Computed values

InGaZnO4 in a low-density amorphous state at 5.24 g/cm³, In atom (bonded to 5 O; to 6 O without the defect; 2.34 Å from the defect) at an O vacancy (charge 0; the missing O was bonded to 2 In and 2 Zn; nearest metals In at 1.5 Å, Zn at 2.3 Å, In at 2.3 Å, Zn at 3.3 Å and Ga at 3.4 Å) | HSE06 on r2SCAN geometries (remark: such values missed their lab check, which had only other elements; a learned potential made the glass) | indium-115 quadrupolar coupling C_Q -136 MHz